First-principles data

Crystal; Space group; Case; Theory; Remark; Result; experiment
YVO4; C2/c; Na substituting for Y, 1 in 4; HSE06; doubtful: the moment doesn't fit the electron count, so bands are partly filled on this k-mesh; "calculated maximum bandgap in the neighbourhood of the Fermi energy 3.483 eV; calculated HOMO-LUMO energy gap ΔE_HL 0.000 eV; total spin magnetic moment of the cell 1 Bohr magnetons; maximum spin magnetic moment on a single atom 0.318 Bohr magnetons"; undoped YVO4 (I41/amd): optical gap 4.0 eV (approximate absorption edge)
Ca4FeO5; I4/m, #87; -; MACE-MPA-0 (machine-learned potential); without LO-TO splitting; top zone-centre optical mode 405 cm-1; -
TaPtS2Se2; P3m1, #156; substitutional Nb on the Ta site, substitution level 1/4; vdW-DF-cx; doubtful: it includes the strain energy of another functional's geometry; substitution energy -0.17 eV; -
Sr3CaF8; I4/mmm; neutral Sr vacancy (site 2 of 2), 48-atom cell; r2SCAN; -; "average outward movement of the atoms coordinating the defect site 0.145 angstrom; largest atomic shift in the host crystal 0.159 angstrom"; -
(010)-oriented TbSeO3Cl surface; Pnma, #62; 3.5 Å thin film; PBEsol; -; surface energy per unit area 0.42 J m⁻²; -
SrNb7O9; P4/mmm, #123; neutral Nb-site vacancy (site 1 of 3), simulation box of 34 atoms; MS1; -; density of states within about 0.4 eV of the Fermi energy 0.199 states/eV per atom; -
alpha-Sn; -; Li on a lattice site, substitution level 1/32; PET-OMat-S (machine-learned potential); -; substitution energy 0.58 eV; -
(010)-oriented KRuPb2O6 surface; P21/c, #14; 12.5 Å thin film; HSE06; -; magnetic moment per atom 0.16 μB per atom; -
(10-11)-oriented La2Pd6Zn surface; P-3m1, #164; 7.6 Å thin film; r2SCAN; -; surface energy per unit area 1.30 J m⁻²; -
CoPtNiSi3; R3m; -; LDA; -; density of states within about 0.4 eV of the Fermi energy 0.483 states/eV per atom; -
(001)-oriented scheelite-type LuPO4 surface; -; 11.0 Å thin film; r²SCAN+rVV10; -; electron affinity χ 1.93 eV; -
Y2SSeH2; P-3m1, #164; -; HISS; -; calculated bandgap 3.25 eV; -
(110)-oriented VSnO4 surface; I41md, #109; 13.9 Å thin film; PBEsol; doubtful; surface energy per unit area 0.77 J m⁻²; -
(001)-oriented Co8Ga surface; I4/mmm, #139; 7.0 Å thin film; r2SCAN; -; WF 4.38 eV; -
Ca4Zn3In; I4/mmm; (100) surface, 7.8 Å film; r2SCAN; -; surface energy per unit area 0.77 J m⁻²; -
Ni9InSn2; P4/mmm, #123; neutral In-site vacancy, simulation box of 48 atoms; SOGGA; -; "density of states within about 0.4 eV of the Fermi energy 1.122 states/eV per atom; spin polarisation near the Fermi level -20.46 %; total spin magnetic moment of the cell 5.696 Bohr magnetons; maximum spin magnetic moment on a single atom 0.372 Bohr magnetons"; -
TiMoS4; P-6m2; Nb substituting for Ti, 25% Nb; optB86b-vdW; doubtful: the average over energy may be far from the value at the Fermi level itself, and can even change the other way; density of states within about 0.4 eV of the Fermi energy 0.329 states/eV per atom; -
RhPt4Cu7; P-3m1, #164; -; rSCAN; -; density of states within about 0.4 eV of the Fermi energy 0.531 states/eV per atom; -
(010)-oriented BeHgS2 surface; Pmn21, #31; 7.6 Å thin film; LDA; -; VBM depth below vacuum 5.73 eV; -
(101)-oriented FeIr3Ga2 surface; P4/mmm, #123; 11.4 Å thin film; optB88-vdW; -; magnetic moment per atom 0.62 μB per atom; -
La2Pt3GaSi4; P-4m2, #115; neutral Si-site vacancy (site 2 of 3), 30-atom supercell, referenced to the pure elements; r2SCAN; -; energy of formation 1.81 eV; -
Ba4N2FBr; C2/m, #12; -; HSE06; -; atomic volume 26.0 Å³ per atom; -
(11-20)-oriented RbK2Bi surface; P-6m2, #187; 6.2 Å thin film; HSE06; -; electron affinity χ 1.73 eV; -
SiN2; Pa-3, #205; substitutional Sn on the Si site, substitution level 1/16; r2SCAN; -; substitution energy 4.84 eV; -